Calculated properties

## WMoPtAl (F-43m, cubic)
EAM (force field) results
V/N: 16.5 A^3/atom

## Sc3GeTe2 (P-3m1, trigonal)
r2SCAN+SOC results
V/N: 24.1 A^3/atom

## PdGeTe4 (P2/m, monoclinic)
optPBE-vdW results
V/N: 28.1 A^3/atom

## LuTi2Mn3 (P4/mmm)
GGA-PBEsol results
V/N: 14.4 A^3/atom